Computed values

[r2SCAN] LuB2/β-Ga2O3(100) interface: interface energy = -3.32 J/m²